First-principles data

formula & theory & remark & specific resistance [fΩ m²] & mean electron reflection probability [%] & Landauer conductance per area [×10¹⁵ S/m²] \\
\hline
Σ41 (443)[1-10] symmetric tilt grain boundary in fcc Al & LAK + Landauer transport & the same calculation in r2SCAN missed its lab check & 0.344 & 32.0 & 0.9294 \\